DFT (PBEsol) run on CGeSi6 (P3m1), indium substitutional on germanium (In_{Ge}), 1/4 substitution finished: density of states within about 0.4 eV of the Fermi energy = 0.148 states/eV per atom
DFT (PBEsol) run on CoMn2 (Fmmm) finished: cell volume per atom = 10.6 Å^3/atom